Simulation summary

Crystal & Case & Functional & Remark & Segregation energy relative to a substitutional site in bulk Mo (negative = favorable segregation) [eV] \\
\hline
Ni at the Σ3 (111)[1-10] symmetric tilt grain boundary in bcc Mo & substituting for Mo 1.9 Å from the boundary plane, one solute atom per 0.69 nm² & r²SCAN & this method missed its lab check & -0.34 \\